low-density amorphous InGaZnO4 (4.75 g/cm³), O atom (bonded to 2 Ga and 1 Zn; 3.11 Å from the defect) at interstitial H (charge +1; as a hydroxyl; nearest metals Ga at 2.4 Å, Zn at 2.5 Å, Zn at 2.7 Å, Zn at 2.7 Å and Zn at 3.2 Å)
functional: HSE06 on r2SCAN geometries
remark: such values missed their lab check; a learned potential made the glass
quadrupole coupling C_Q of ¹⁷O: 4.82 MHz